Calculated properties

initially bare monoclinic HfO2(-111), then modified (O replaced by 2 Cl: 0.8 per nm²), recoil ejection of HfCl from the surface, kick along the outward normal to the group HfCl as a whole with ligands that it shared with its neighbours, which has 6 Hf-O and 1 Cl-Hf bonds to the surface and whose Hf lies 2.45 Å below the highest atom, 1.31 nm² cell at 0 K, one trajectory after a recoil of 19.76 eV, the departing fragment being the kicked atoms with any ligands that hung on them, less any that have broken away by r2SCAN molecular dynamics -> force pulling the departing fragment back (at 115.48 fs) 3.24 eV/Å, force pulling the departing fragment back (at 136.21 fs) 1.54 eV/Å, force pulling the departing fragment back (at 161.86 fs) 3.33 eV/Å, force pulling the departing fragment back (at 194.52 fs) 1.25 eV/Å, force pulling the departing fragment back (at 226.91 fs) -0.60 eV/Å, force pulling the departing fragment back (at 256.91 fs) -0.80 eV/Å